{"formula": "InGaZnO₄ (amorphous, low density, 4.75 g/cm³)", "case": "O atom (bonded to 3 Ga; 3.39 Å from the defect) at an O vacancy (charge 0; the missing O was bonded to 1 In, 1 Ga and 1 Zn; nearest metals In at 1.5 Å, Zn at 1.7 Å, Ga at 2.7 Å, Zn at 2.9 Å and Zn at 3.5 Å)", "xc": "LAK on r2SCAN geometries", "remark": "such values missed their lab check; a learned potential made the glass; includes a lasting rearrangement of the glass", "¹⁷O C_Q [MHz]": 3.01}
{"formula": "a-SiO₂ with a surface OH coverage of 4.1 per nm²", "case": "reaction O-[C4H12NSi]* + MoF6 → O-MoF5* + [C4H12NSi]F at a full inhibitor layer of bis(dimethylamino)dimethylsilane (bound by SiMe2(NMe2)2 + H* → SiC4H12N* + C2H7N; 2.1 per nm²), cell footprint 1.45 nm², gas pressure set to 10 Pa", "xc": "transition-state theory on r2SCAN+rVV10", "remark": "not checked against measurements; one patch of a glass that a learned potential made; the slab has a lower form; with estimated vibrations", "log₁₀ of the Arrhenius prefactor for the surface reaction starting from the adsorbed state, in s⁻¹, at 400 °C": 10.9, "log10 k_fwd (k_fwd in s⁻¹, adsorbed reactant) at 400 °C": -2.5}